Simulation summary

Compound & Case & Functional & Remark & Result \\
\hline
W (110), bare & reaction Hf(NMe2)4 → C8H23HfN4* + H* (by C-H scission; Hf(NMe2)4 = tetrakis(dimethylamido)hafnium) at a full inhibitor layer of phenol (bound by phenol → C6H5O* + ½ H2; 2.7 per nm²), less one molecule per cell,, 1.48 nm² cell & rev-vdW-DF2//r²SCAN+rVV10 & not checked against measurements & reaction energy (from the separated reactants to the adsorbed products) -1.21 eV \\
amorphous HfO2 with 6.7 OH per nm² & inhibitor layer of dichlorodimethylsilane (bound by SiMe2Cl2 + H* → SiC2H6Cl* + HCl), 1.19 nm² cell & rev-vdW-DF2//r²SCAN+rVV10 & r2SCAN+rVV10 missed its lab check on layers' densities and losses; one patch of a glass that a learned potential made & reaction energy per added molecule (from 0 to 0.8 per nm²) -0.56 eV \\
bare Ru(0001) & reaction [C4H9S]* + AlEt3 → Et* + [C4H9S]AlEt2 (AlEt3 = triethylaluminium) at a full inhibitor layer of butanethiol (bound by BuSH → C4H9S* + ½ H2; 5.7 per nm²), less one molecule per cell,, 1.57 nm² cell, gas at 10 Pa & transition-state theory on rev-vdW-DF2//r²SCAN+rVV10 & not checked against measurements; no saddle was found; the products lie above the transition state; with estimated vibrations & log10 of the reaction probability per collision (250 °C) -13.5 \\
Mo (110), bare & reaction C2F3O* → CF3* + CO* at a full inhibitor layer of CF3COOH (bound by CF3COOH → C2OF3* + O* + ½ H2; 3.9 per nm²), 1.54 nm² cell & transition-state theory on r²SCAN+rVV10 & this method missed its lab check on layers' densities and losses; faster ways of decomposing weren't searched; the product can fall back, so it assumes a further step that takes 1 s; the products may lie far above their lowest places; with estimated vibrations & log10 of the net rate per site in s⁻¹, ignoring competing reactions (150 °C) -15.9 \\
Cu (111), bare & reaction [C2H3O2]* + CoCp(CO)2 → [C2H3O2]Co(C5H5)(CO)* + CO (CoCp(CO)2 = dicarbonyl(cyclopentadienyl)cobalt) at a full inhibitor layer of acetic acid (bound by AcOH → C2H3O2* + ½ H2; 6.7 per nm²), 1.48 nm² cell & rev-vdW-DF2//r²SCAN+rVV10 & not checked against measurements & reaction energy (from the separated reactants to the adsorbed products) 1.27 eV; reaction energy (from the separated reactants to the separated products) 1.39 eV \\
amorphous SiO$_{2}$ with 4.1 OH/nm² & (cyclopentadienyl)tris(dimethylamido)hafnium adsorbed on a full inhibitor layer of octylphosphonic acid (bound by OctPO3H2 + OH* → PC8H18O3* + H2O; 4.1 per nm²), less one molecule per cell,, 1.45 nm² cell & transition-state theory on ωB97M-V//r²SCAN+rVV10 & not checked against measurements; one patch of a glass that a learned potential made; the reference layer relaxed to a lower form; the slab has a lower form; with estimated vibrations & Arrhenius activation energy of molecular desorption (250 °C) 0.90 eV; log10 of the rate constant of molecular desorption in s⁻¹ (150 °C) 8.4; log10 of the rate constant of molecular desorption in s⁻¹ (250 °C) 10.5; log10 of the rate constant of molecular desorption in s⁻¹ (350 °C) 11.8 \\
Rh (111), bare & reaction Ru(EtCp)2 → C14H17Ru* + H* (by C-H scission; Ru(EtCp)2 = bis(ethylcyclopentadienyl)ruthenium), 0.99 nm² cell, gas at 10 Pa & transition-state theory on rev-vdW-DF2//r²SCAN+rVV10 & this method missed its lab check on sticking probabilities; a higher saddle may lie on the way; assumes that the H is carried off; crowded by its periodic images; its electronic state is in doubt; r2SCAN+rVV10's magnetism here may be an artefact; the adsorbed molecule has a nearly broken bond; with estimated vibrations & log10 of the net rate per site in s⁻¹, ignoring competing reactions (150 °C) 3.9; log10 of the net rate per site in s⁻¹, ignoring competing reactions (250 °C) 4.1; log10 of the net rate per site in s⁻¹, ignoring competing reactions (350 °C) 4.1; log10 of the net rate per site in s⁻¹, ignoring competing reactions (450 °C) 4.1 \\
clean C54-TiSi$_{2}$(001) & H2 adsorbed on a full inhibitor layer of ethanol (bound by EtOH → C2H5O* + H*; 5.1 per nm²), 1.57 nm² cell & r²SCAN+rVV10 & this method missed its lab check on layers' densities and losses; the reference surface relaxed to a lower form; the slab has a lower form & molecular adsorption energy (negative if bound) -0.04 eV \\